compound  space group  theory  remark  result
hexagonal SrZn$_{5}$  P6/mmm  DFT-r2SCAN  -  ratio of absorption cross-section to particle volume for a small sphere suspended in water at wavelengths of 400 to 700 nm 12 μm²/μm³; ratio of absorption cross-section to particle volume for a small sphere suspended in water at wavelengths of 700 to 1350 nm 5.6 μm²/μm³
tetragonal SrAu$_{2}$SnGe  P4/nmm  DFT-r2SCAN  -  C11 108 GPa; C12 44.3 GPa; C13 64.3 GPa; C33 117 GPa; C44 25.2 GPa; C66 22.6 GPa
trigonal YZrSbO$_{6}$  P-31c  DFT-r2SCAN  -  EFG V$_{zz}$ (Sb) 2.69 ×10²¹ V/m²; quadrupole asymmetry parameter for antimony 0.00; magnitude of C$_{Q}$(Sb) 35.4 MHz; max. NQR freq. (Sb) 10.6 MHz; EFG V$_{zz}$ (O) 7.43 ×10²¹ V/m²; quadrupole asymmetry parameter for oxygen 0.33
monoclinic W$_{4}$B$_{3}$  C2/m  DFT-r2SCAN  -  ε$_{2}$^inter(3 eV) 12; ε$_{2}$^inter(5 eV) 13
K3Ag3Sb2  R-3m  r2SCAN+rVV10  -  electron band mass 0.30 mₑ
weberite Na$_{2}$MgInF$_{7}$  -  r2SCAN shifted to the HSE06 gap  -  refractive index extrapolated to infinite wavelength 1.40; electronic dielectric constant 1.96; refractive index at 589 nm 1.41; optical birefringence (λ → ∞) 0.004; birefringence (λ = 589 nm) 0.004; Abbe number V$_{d}$ 89
cubic Mo$_{3}$Co$_{3}$C  Fd-3m  DFT-r2SCAN  -  bulk modulus B 246 GPa
RbNp2Cl11  Ibam  r2SCAN+U  -  net magnetic moment μ 0.00 μB/atom
YTaPt6  P4/mmm  DFT-r2SCAN  -  mean Bader effective charge Q$_{B}$ of Y 1.81 e; mean Bader effective charge Q$_{B}$ of Ta 1.88 e; mean Bader effective charge Q$_{B}$ of Pt -0.62 e
orthorhombic YSc$_{2}$Ru  Cmcm  DFT-r2SCAN  -  net magnetization 0.072 T; spin polarization ratio at the Fermi level 9 %
Na3Am2(BO3)3  Amm2  DFT-r2SCAN  -  size of the spin moment per americium atom with spin-orbit interaction included 5.32 Bohr magnetons; total m$_{s}$ (with SOC) 0.07 μB per formula unit
hexagonal Y$_{3}$CuIn$_{3}$Ge$_{2}$  P-62m  DFT-r2SCAN  -  ε$_{2}$^inter(0.5 eV) 23; ε$_{2}$^inter(0.75 eV) 19; ε$_{2}$^inter(1 eV) 39; ε$_{2}$^inter(1.25 eV) 40; ε$_{2}$^inter(1.5 eV) 29; ε$_{2}$^inter(2 eV) 20
triclinic C$_{16}$H$_{15}$N$_{3}$  P-1  r2SCAN+rVV10  -  electron occupation of the 2p subshell per carbon atom 2.8; VBM-referenced center of mass of the occupied C 2p partial DOS -5.21 eV; electron occupation of the 1s subshell per hydrogen atom 0.7; VBM-referenced center of mass of the occupied H 1s partial DOS -5.69 eV; electron occupation of the 2p subshell per nitrogen atom 3.3; VBM-referenced center of mass of the occupied N 2p partial DOS -4.76 eV
WMo4Cr  P4/mmm  DFT-r2SCAN  -  mean imaginary part of the interband dielectric function from 800 to 2500 nm 50
Pu2NaCs3O9  P-3m1  DFT-r2SCAN  -  electron effective mass in the ab plane 2.9 mₑ; electron effective mass m$_{e}$* along the c direction 37 mₑ
orthorhombic PbInBr$_{2}$F  Pmmn  r2SCAN+rVV10  -  first-neighbor distance r(Pb–F) 2.26 angstrom; first-neighbor distance r(In–F) 2.50 angstrom; first-neighbor distance r(Pb–Br) 3.05 angstrom
tetragonal TiNi$_{5}$Zn$_{2}$  I4/mmm  DFT-r2SCAN  -  R at λ = 450 nm 63 %; R at λ = 550 nm 63 %; R at λ = 633 nm 66 %; R at λ = 650 nm 66 %
monoclinic Hf$_{3}$Pd$_{4}$Sb$_{4}$  Pm  DFT-r2SCAN  -  first-neighbor distance r(Pd–Sb) 2.61 angstrom; first-neighbor distance r(Hf–Sb) 2.80 angstrom; first-neighbor distance r(Hf–Pd) 2.93 angstrom
Ca7Ag3N2  Cmmm  DFT-r2SCAN  -  wavelength of the dip in reflectivity 720 nm; reflectance at the dip 22 %
tetragonal CaBeF$_{4}$  I4$_{1}$/a  DFT-HSE06  -  computed band gap E$_{g}$ 10.48 eV
triclinic Ce$_{2}$U$_{3}$O$_{10}$  P-1  r2SCAN+U  -  Ce 5d PDOS at E$_{F}$ (states/eV/Ce atom) 0.007; Ce 4f PDOS at E$_{F}$ (states/eV/Ce atom) 2.66; U 6d PDOS at E$_{F}$ (states/eV/U atom) 0.011; U 5f PDOS at E$_{F}$ (states/eV/U atom) 0.27; O 2p PDOS at E$_{F}$ (states/eV/O atom) 0.025
monoclinic Cs$_{3}$LiV$_{2}$Cl$_{9}$  C2/m  r2SCAN+U+rVV10  -  computed band gap E$_{g}$ 0.14 eV
TaFe4Al  F-43m  DFT-r2SCAN  -  Drude plasma frequency 3.26 eV; Fermi-surface rms average of v$_{F}$ 3.15 ×10⁵ m/s; ρλ 15.9 ×10⁻¹⁶ Ω m²; spin polarization of the current 7 %
tetragonal ZrWAl$_{6}$  P4/mmm  DFT-r2SCAN  metallic, and in good metals electrons carry most of the heat  K/G 1.33; P-wave velocity V$_{P}$ 6.83 km s⁻¹; transverse elastic wave velocity v$_{t}$ 4.19 km s⁻¹; average sound velocity 4.62 km s⁻¹; θ$_{D}$ 546 K; κ$_{ph}$,min 1.3 W/(m K)